crystal  space group  theory  result
In4Ni2Y  I4/mmm  PBEsol+DMFT  largest lasting magnetic moment of any d shell in the paramagnetic regime 0.102 μB; maximum instantaneous local moment of a d shell 0.983 μB; QP mass enhancement 1.250
Ag3SO4F  P-43m  optPBE-vdW  mean atomic volume 14.5 Å³ per atom